compound & symmetry & case & method & remark & result & measured \\
\hline
InS & - & two-dimensional crystal & PBEsol & - & CBM depth below vacuum 4.47 eV & - \\
Sr$_2$BiTaO$_6$ & Amm2 & - & PBEsol & doubtful & directional harmonic mean hole mass ⟨1/m$_h$*⟩⁻¹ 2.142 m_0 & - \\
cubic CaZrO3 & Pm-3m & - & PBEsol & - & calculated band gap 3.28 eV & - \\
AuCuSn$_2$ & R3 & -1% isotropic strain within the (0001) plane & RPBE & - & density of states within about 0.4 eV of the Fermi energy 0.377 states/eV per atom; strain-induced change in total energy 1.579 meV per atom; direction-averaged in-plane stress σ$_{ip}$ (positive for tension) -1.155 GPa & - \\
CdZn$_5$O$_6$ & Cm & uniaxial [100] strain of -2% & PBE & - & directional harmonic mean hole mass ⟨1/m$_h$*⟩⁻¹ 0.305 m_0; strain-induced change in total energy 1.751 meV per atom; σ$_{uniaxial}$ (tensile > 0) -2.004 GPa & - \\
BaAl$_2$SnO$_6$ & P4/mmm & - & r2SCAN & doubtful & density of states within about 0.2 eV of the Fermi energy 0.089 states/eV per atom & - \\
TiCo$_6$Si$_2$Ge$_4$ & P$\bar{6}$m2 & - & MACE-MPA-0 (machine-learned potential) & without LO-TO splitting & ω$_{max}$(Γ) 396 cm-1 & - \\
La$_2$Pd$_2$ZnSn & Pc & +2.4% isotropic strain within the (100) plane & PET-OMAD-S (machine-learned potential) & doubtful: it relaxed to a cell whose proportions differ from the given one's by over 8% & volume 23.4 Å^3/atom & - \\
SnGeSi$_4$N$_8$ & Pm & +0.8% isotropic strain within the (001) plane & GFN1-xTB (tight binding) & - & calculated band gap 1.79 eV & - \\
CdI2-type TiTe$_2$ & - & biaxially strained by -2.4% in the (0001) plane, cell otherwise fixed & r2SCAN+D3(BJ) & - & wavenumber of the lowest-lying optical phonon at the Brillouin zone centre (negative if imaginary) 105.3 cm-1 & - \\
Fe & Fm-3m & - & PBE & doubtful & compression modulus 286 GPa & Fe (bcc, Im-3m): bulk modulus = 173 GPa \\
Pb$_2$RuTaO$_6$ & Fm$\bar{3}$m & external pressure of 4 GPa & PBE & - & density of states within about 0.2 eV of the Fermi energy 0.318 states/eV per atom; DOS spin polarization near E$_F$ -68.92 %; highest spin moment of any atom 0.746 Bohr magnetons & - \\
Hf2W2N5 & C2/m & +3% biaxial strain in the (001) plane & optB88-vdW & - & density of states within about 0.2 eV of the Fermi energy 0.228 states/eV per atom & - \\
ordered Hf$_{0.5}$Ti$_{1.5}$N & Amm2 & uniaxial [010] strain of -0.5% & PET-MAD-S 1.6 (machine-learned potential) & - & volume 13.0 Å^3/atom & - \\
marcasite-type FeP$_2$ & Pnnm & +3% isotropic strain within the (001) plane & PBEsol & without LO-TO splitting & ω$_{max}$(Γ) 451 cm-1 & - \\
BSb & - & sheet & PBEsol+D3(BJ) & - & wavenumber of the lowest-lying optical phonon at the Brillouin zone centre (negative if imaginary) 63.59 cm-1 & - \\